Computed values

At the LAK on r2SCAN geometries level, a Ga atom (bonded to 4 O; 3.90 Å from the defect) at interstitial H (charge -1; as a hydroxyl; nearest metals In at 2.6 Å, In at 2.7 Å, Ga at 2.8 Å, In at 2.8 Å and In at 3.0 Å) in amorphous InGaZnO4 quenched at 270 K/ps (remark: such values missed their lab check; a learned potential made the glass; metals trap two of the electrons, and in HSE06 such forms are almost never as stable as charge +1; includes a lasting rearrangement of the glass) shows a gallium-71 quadrupolar coupling C_Q of 14.7 MHz. According to HSE06 on r2SCAN geometries, a Ga atom (bonded to 4 O; 2.34 Å from the defect) at interstitial H (charge -1; as H on metal; nearest metals Zn at 1.8 Å, In at 1.8 Å, Ga at 2.3 Å, Zn at 2.6 Å and In at 3.5 Å) in non-crystalline In–Ga–Zn oxide with [In]:[Ga]:[Zn] = 3:1:2 (remark: such values missed their lab check; a learned potential made the glass; usually not the lowest form at this charge) has a gallium-71 quadrupolar coupling C_Q of 20.3 MHz. According to r²SCAN, a Ga atom (bonded to 5 O; to 4 O without the defect; 2.55 Å from the defect) at an O vacancy holding two H (charge +2; as one H on metal and a hydroxyl; the missing O was bonded to 1 In, 2 Ga and 1 Zn; nearest metals Ga at 1.7 Å, Ga at 2.2 Å, In at 2.4 Å, Zn at 2.5 Å and Zn at 3.6 Å) in non-crystalline In–Ga–Zn oxide with [In]:[Ga]:[Zn] = 1:2:1 (remark: such values missed their lab check; a learned potential made the glass) has a gallium-71 quadrupolar coupling C_Q of -13.5 MHz and an electric field gradient asymmetry parameter of 0.55. At the r2SCAN with semicore states level, a Ga atom (bonded to 4 O at 1.83 to 1.87 Å) in non-crystalline In–Ga–Zn oxide with [In]:[Ga]:[Zn] = 1:1:2 (non-defective cell, melt-quench realization 6) (remark: such values missed their lab check; a learned potential made the glass) shows a gallium-71 quadrupolar coupling C_Q of -16.9 MHz. At the r²SCAN level, a Ga atom (bonded to 5 O at 1.82 to 2.10 Å) in amorphous Ga2O3 (defect-free, quenched sample 2) (remark: such values missed their lab check; a learned potential made the glass) shows a gallium-71 quadrupolar coupling C_Q of 14.8 MHz and an electric field gradient asymmetry parameter of 0.55. According to r²SCAN, a Ga atom (bonded to 5 O; 3.97 Å from the defect) at interstitial H (charge -1; as H on metal; nearest metals Ga at 1.7 Å, Ga at 2.0 Å, Ga at 2.2 Å, Ga at 2.7 Å and Ga at 2.9 Å) in amorphous Ga-Zn oxide (Ga:Zn = 5:1) (remark: such values missed their lab check; a learned potential made the glass; usually not the lowest form at this charge) has a gallium-71 quadrupolar coupling C_Q of 19.8 MHz and an electric field gradient asymmetry parameter of 0.14. According to LAK on r2SCAN geometries, a Ga atom (bonded to 4 O at 1.80 to 1.88 Å) (the lower in coupling of 2 such) in non-crystalline In–Ga–Zn oxide with [In]:[Ga]:[Zn] = 1:3:2 (non-defective cell, melt-quench realization 5) (remark: such values missed their lab check; a learned potential made the glass) has a gallium-71 quadrupolar coupling C_Q of -17.2 MHz. According to LAK on r2SCAN geometries, a Ga atom (bonded to 6 O at 1.95 to 2.05 Å) in amorphous In-Ga-Zn oxide (In:Ga:Zn = 2:2:1) (defect-free, quenched sample 7) (remark: such values missed their lab check; a learned potential made the glass; the sign means little, as η is near 1) has a gallium-71 quadrupolar coupling C_Q of -5.2 MHz. According to HSE06 on r2SCAN geometries, a Ga atom (bonded to 4 O; 3.95 Å from the defect) at an O vacancy holding two H (charge 0; as two H on metals; the missing O was bonded to 2 In, 1 Ga and 1 Zn; nearest metals Zn at 1.9 Å, Ga at 2.1 Å, In at 2.5 Å, In at 3.1 Å and In at 3.6 Å) in non-crystalline In–Ga–Zn oxide with [In]:[Ga]:[Zn] = 3:2:1 (remark: such values missed their lab check; a learned potential made the glass; the sign means little, as η is near 1) has a gallium-71 quadrupolar coupling C_Q of 8.8 MHz.